ferroelectric LiTaO<sub>3</sub> (space group R3c, #161), -1.6% biaxial strain in the (10-10) plane; HSE06; calculated minimum direct band gap: 5.492 eV; vs experiment: unstrained LiTaO3 (R3c): smallest direct gap = 4.9 eV (298 K)